crystal  system  theory  remark  ΔVL on adsorption with respect to the adsorbate-free substrate [eV]
low-cristobalite SiO2 (101) facet terminated by single silanols at 4.9/nm²  adsorbed product of the step O-H* + SiMe3(NEt2) → O-SiMe2(NEt2)* + CH4, at a coverage of 0.61/nm²  r²SCAN on r²SCAN+rVV10 geometries  the product may have lower forms  -0.65